Computed values

* ClPtSe in P2/c, No. 13, no spin: rev-vdW-DF2 formation enthalpy -0.48 eV atom⁻¹
* AlZn2 in P4/mmm, No. 123: DFT-r2SCAN formation enthalpy 0.02 eV atom⁻¹
* GeS8Sn3 in P-4, No. 81, (1 1 0) surface: band alignment in G0W0 (on r²SCAN's bands) (remark: from the mean of two faces 0.5 eV apart) G0W0 ionization potential of the most stable surface 7.80 eV, depth of the G0W0 quasiparticle conduction band edge below the vacuum level 4.44 eV
* Eu4N4Zr in C2/m, No. 12: DFT-r2SCAN ρ_calc 8.06 g cm⁻³, energy relative to the most stable decomposition products 43 meV atom⁻¹, cohesive energy 5.05 eV atom⁻¹, DOS(EF) 0.93 per eV per atom
* Mo2Na2S3 in P-1, No. 2: DFT-r2SCAN net magnetization 0.00 μB per atom
* MgNiF6 in R-3: DFT-r2SCAN electronic contribution to the dielectric constant from r2SCAN 3.03
* Cu2Ni4PbV in I-4m2, No. 119: DFT-r2SCAN energy relative to the most stable decomposition products 58 meV atom⁻¹, DOS(EF) 0.60 per eV per atom
* SSe3Sn4 in R-3m, No. 166: r²SCAN+rVV10 ρ_calc 5.50 g cm⁻³, energy relative to the most stable decomposition products 69 meV atom⁻¹, cohesive energy 3.55 eV atom⁻¹
* AlHf2W3 in P63/mmc, No. 194, (10-12) surface: DFT-r2SCAN electron work function 4.00 eV
* Cu2V4O11 in C2/m: r²SCAN+U+rVV10 ρ_calc 4.04 g cm⁻³, energy relative to the most stable decomposition products 69 meV atom⁻¹
* Ba2BiO5Rh in Cmcm, No. 63: r²SCAN+rVV10 cell volume per atom 15.6 Å3/atom
* MgPdSe in F-43m, No. 216: DFT-HSE06 computed band-gap energy 0.00 eV
* Hf4N5 in I4/m, No. 87, (0 0 1) surface: DFT-r2SCAN electron work function 2.75 eV
* O6Pb4Ti in Cc, No. 9: DFT-r2SCAN formation enthalpy -1.74 eV atom⁻¹
* Mo3RuTaTi2 in Pnma, No. 62, compare: mixture: DFT-PBEsol band gap calculated with the PBEsol functional 0.00 eV
* Ge3HfZr4 in I4/mcm, No. 140: DFT-r2SCAN smallest principal plasma frequency 1.80 eV, max. eigenvalue of the ωp tensor 3.31 eV, unscreened plasma frequency along a 1.80 eV, plasma frequency along the b axis 1.80 eV, ħω_p,c 3.31 eV, rms Fermi velocity 2.96 10⁵ m/s
* NdPtSb in F-43m, No. 216, (1 0 0) surface: DFT-r2SCAN surface energy per unit area 1.04 J/m^2
* N5Pb2Zr6 in R-3m, No. 166, (0001) surface: r²SCAN+rVV10 surface energy per unit area 0.27 J/m^2
* WIr in Pnma: DFT-r2SCAN net magnetization 0.00 μB per atom
* AgCTi2 in P-3m1, No. 164: DFT-r2SCAN shear modulus G 71 GPa, Young's modulus E 180 GPa
* Li6ThZr2N6 in P-31m: DFT-r2SCAN net magnetization 0.00 μB per atom
* scandium pyrosilicate in P43212, No. 96: DD-r²SCANH computed band-gap energy 8.00 eV
* BiSbO4 in Pnna: DFT-HSE06 computed band-gap energy 4.22 eV
* C2NbZr in P63/mmc, No. 194, (10-12) surface: DFT-r2SCAN electron work function 4.73 eV